When Li₂ThSe₃ in C2/m, #12 is calculated with hybrid DFT (HSE06), the calculated electronic band gap is 2.72 eV.